DFT results

crystal & space group & system & functional & remark & result \\
\hline
orthorhombic RuTiHf₂N₄ & Pmmm, no. 47 & - & GGA-PBE & - & mean density of states in a window of roughly ±0.2 eV centred on EF 0.484 states/eV per atom \\
B1 scandium antimonide & - & [001] axis strained uniaxially by -1% & SevenNet-0 (machine-learned potential) & without LO-TO splitting & highest Γ-point phonon frequency 144 cm-1 \\
hexagonal Mg₄AuAs₃ & P6̄m2, no. 187 & - & PET-OMAD-S (machine-learned potential) & - & wavenumber of the lowest-lying optical phonon at the Brillouin zone centre (negative if imaginary) -66.39 cm-1 \\
tetragonal Ni₃Pd₃CoMn & P4mm, no. 99 & [001] axis strained uniaxially by +1% & GGA-PBE & - & mean strain normal to the load axis -0.369 % \\
ReSSe & P-1 & +1% biaxial strain in the (001) plane & PET-OMat-S+D3(BJ) (machine-learned potential) & - & strain energy per atom 3.168 meV per atom; mean in-plane stress σ∥ (positive = tensile) 2.649 GPa \\
trigonal Zn₅MgO₆ & P3m1, no. 156 & [11̄00] axis strained uniaxially by +1.5% & rigid-ion Morse (force field) & - & mean atomic volume 11.7 Å3/atom \\
tetragonal SnInAg₆ & P4/mmm, no. 123 & (100) plane strained biaxially by +1% & GGA-PBE & - & mean atomic volume 19.3 Å3/atom \\
rhombohedral SnMg₂GeO₆ & R3, no. 146 & - & GGA-PBE & without LO-TO splitting & highest Γ-point phonon frequency 630 cm-1 \\
β-NaFeO2-type magnesium silicon nitride & - & [100] axis strained uniaxially by -2% & SevenNet-0 (machine-learned potential) & - & strain energy per atom 2.986 meV per atom; uniaxial stress σ (positive in tension) -4.347 GPa \\
W2S3Se & - & sheet, +2% biaxial strain in its plane & PET-OMAD-S (machine-learned potential) & - & strain energy per atom 12.42 meV per atom; mean in-plane stress (σxx + σyy)/2 (negative in compression) 3.324 N/m \\
ZrO2 & Pca21 & -1% biaxial strain in the (001) plane & CHGNet 0.3.0 (machine-learned potential) & - & strain energy per atom 2.196 meV per atom; mean in-plane stress σ∥ (positive = tensile) -3.114 GPa \\
monoclinic InBAlN₃ & P2₁, no. 4 & - & PET-OMat-S+D3(BJ) (machine-learned potential) & without LO-TO splitting & highest Γ-point phonon frequency 898 cm-1 \\
trigonal Ta₂VC₃ & P3̄m1, no. 164 & - & MACE-MPA-0 (machine-learned potential) & - & elastic stiffness constant C44 222.9 GPa; Voigt-Reuss-Hill Poisson ratio ν_VRH 0.248; polycrystalline longitudinal elastic wave velocity vl 7.085 km/s; transverse acoustic velocity vT in polycrystalline form 4.103 km/s; Debye temperature (elastic) 619.0 K \\
rhombohedral ZrNiO₃ & R3c, no. 161 & - & HSE & - & magnetic moment per atom 0.00 μB/atom \\
Zr11VO24 & Pmm2 & +1% biaxial strain in the (001) plane & GGA-PBE & - & magnetic moment per atom 0.03 μB/atom \\
orthorhombic MoW₂N₃ & Immm, no. 71 & at the lattice parameters of Hf₂MoN₃ & GGA-PBEsol & - & mean density of states in a window of roughly ±0.2 eV centred on EF 0.851 states/eV per atom \\